Simulation summary

BiSbSeTe2, 2D sheet, bilayer, 180° twist, Te on top of Se / optB86b-vdW (remark: doubtful) / ionization potential: 5.0 eV
WS2, sheet, two layers, parallel, S over W / r2SCAN+rVV10 (remark: doubtful) / ionization potential: 5.5 eV
MoSe2, 2D sheet, bilayer, parallel stacking, Se over Mo / vdW-DF (remark: doubtful) / ionization potential: 5.3 eV
ScSbTe3, 2D sheet, bilayer, 180° twist, Te on top of Sb / PBE+D3(BJ) (remark: doubtful) / ionization potential: 3.4 eV